First-principles data

1. Al1 Ga1 Ge2 Se2 (space group P2/m, no. 10): PET-OMat-S+D3(BJ) (machine-learned potential) atomic volume 24.2 Å³/atom
2. Pd12CuIn3 (space group P4/mmm), Sn substituting for In (site 1 of 2), 1 in 6: HSE06 electronic density of states near the Fermi level (within about 0.4 eV) 0.467 states/eV per atom
3. BaB2HfO6 (space group R-3), Bi substituting for Hf, 1 in 4: PBEsol net spin magnetic moment per cell 0.999 μB, highest spin moment of any atom 0.184 μB
4. titanium monoaluminide (TiAl) (space group Pmma, no. 51), (010) face, 17.4 Å film: mBEEF vacuum work function 4.13 eV